Simulation summary

GaN, As–Fe defect pair (As_N–Fe_Ga), charge +1, spin 2, about C3v symmetry, nucleus: Fe with 3 N at 1.91 Å and 1 As at 2.30 Å, part of the defect and with the most spin / r²SCAN on HSE06 geometries (remark: transition-metal guests' couplings missed their lab check; may be spin-contaminated; the orbital term is left out, and may be large) / ⁵⁷Fe isotropic HFC constant -6.16 MHz / axial component T of the ⁵⁷Fe hyperfine tensor (A∥ = a_iso + 2T) -3.06 MHz